First-principles data

At the hybrid DFT (HSE06) level, triclinic Be3GeTe5 (space group P1, No. 1) shows a theoretical min. direct gap of 1.71 eV and a theoretical Eg (with SOC) of 0.88 eV. According to hybrid DFT (HSE06), RbBaSrYTi4O12 (space group P2/c) has a theoretical min. direct gap of 5.98 eV, a theoretical Eg (with SOC) of 5.89 eV, a calculated density of 4.02 g/cc and a decomposition energy (negative if stable) of 30 meV atom⁻¹. According to hybrid DFT (HSE06), bixbyite gallia has a theoretical min. direct gap of 4.45 eV and a calculated density of 6.27 g/cc. Experimentally, Ga2O3 (α, R-3c) has a density of 6.44 g/cm³ (X-ray density). Experimentally, Ga2O3 (β, C2/m) has a smallest direct gap of 4.9 eV (ARPES). At the r2SCAN+U level, orthorhombic TlLuCoTeO7 (space group Imma, No. 74) shows a theoretical min. direct gap of 0.76 eV. According to hybrid DFT (HSE06), orthorhombic Ca2MgTeSe2 (space group Immm, No. 71) has a theoretical min. direct gap of 2.67 eV and a theoretical Eg (with SOC) of 2.44 eV. At the hybrid DFT (HSE06) level, orthorhombic NaYMnO4 (space group Pbcm, No. 57) shows a theoretical min. direct gap of 1.86 eV. At the DFT (r2SCAN) level, monoclinic LaMoSbO6 (space group P2_1/m, No. 11) shows a theoretical min. direct gap of 3.56 eV. At the hybrid DFT (HSE06) level, orthorhombic BeGa2SiN4 (space group Pna2_1, No. 33) shows a theoretical min. direct gap of 4.98 eV.